orthorhombic LiCaFe₂F₇ (lithium calcium iron fluoride) (Imma, no. 74); DFT (r2SCAN); net moment: 0.00 μB per atom
rhombohedral intermetallic Y₂CoPd₃ (R-3m, no. 166); DFT (r2SCAN); net moment: 0.20 μB per atom
Fe2Co2Pd3 (R3m), +2.4% biaxial strain in the (0001) plane, other dimensions held; DFT (PBEsol); net moment: 1.45 μB per atom
MnPtCoGe (F-43m); DFT (r2SCAN); net moment: 1.50 μB per atom
BaFe2SnO6 (P4/mmm); MS-PBEl; net moment: 0.75 μB per atom
tetragonal intermetallic TaCo₂Ga (P4/mmm, no. 123); r2SCAN+SOC; net moment: 0.51 μB per atom
tetragonal Nb₂MnFeIr₂Al₂ (P-4m2, no. 115); MS1; net moment: 0.12 μB per atom
tetragonal intermetallic Fe₈Ag (I4/mmm, no. 139), (001)-plane biaxial strain: -2.4%; DFT (r2SCAN); net moment: 2.38 μB per atom
tetragonal TbMnSb₂ (terbium manganese antimonide) (P4/nmm, no. 129), (001)-plane biaxial strain: +1.2%; hybrid DFT (HSE06); net moment: 1.62 μB per atom
cubic intermetallic Cu₂MnGa (Fm-3m, no. 225); DFT-LDA; net moment: 0.87 μB per atom
monoclinic MgCd₂Ni₂O₅ (magnesium cadmium nickel oxide) (Cm, no. 8); DFT (PBEsol); net moment: 0.15 μB per atom
hexagonal intermetallic LuNi₅ (P6/mmm, no. 191); DFT (r2SCAN); net moment: 0.31 μB per atom
tetragonal Cu₂ZnVS₄ (copper zinc vanadium sulfide) (I-4, no. 82), lattice parameters set to Cu₂ZnSnS₄ values; DFT (PBEsol); net moment: 0.12 μB per atom
AgP2VS6 (P2/c); M06-SX; net moment: 0.20 μB per atom
trigonal Cu₂CoCrO₄ (copper cobalt chromium oxide) (P-3m1, no. 164), magnetic ordering: UUD; DFT (PBEsol); net moment: 0.12 μB per atom
tetragonal Fe₆NiPtN₂ (iron nickel platinum nitride) (I4/mmm, no. 139); BEEF-vdW; net moment: 1.63 μB per atom
orthorhombic intermetallic Pt₂Co₃Rh (Pmm2, no. 25); WC; net moment: 1.15 μB per atom
monoclinic ZnFe₂Se₄ (zinc iron selenide) (C2/m, no. 12); DFT-LDA; net moment: 0.33 μB per atom
tetragonal PuIr₂Si₂ (plutonium iridium silicide) (P4/nmm, no. 129), +2.25% uniaxial deformation along [110]; hybrid DFT (HSE06) (remark: not the ground state); net moment: 1.02 μB per atom
CoAg2Al2 (R3m), spins alternating (0001) planes; DFT (PBEsol); net moment: 0.00 μB per atom
monoclinic In₂Ga₂ZnCuO₈ (Pm, no. 6), -1% uniaxial deformation along [010]; DFT (PBEsol); net moment: 0.07 μB per atom
tetragonal intermetallic TiAu₄Zn₃ (I4/mmm, no. 139); DFT (r2SCAN); net moment: 0.16 μB per atom
tetragonal CeLuK₂F₈ (cerium lutetium potassium fluoride) (P4/mmm, no. 123); hybrid DFT (HSE06); net moment: 0.08 μB per atom
DyNbO4 (C2/c); SCAN+rVV10; net moment: 0.83 μB per atom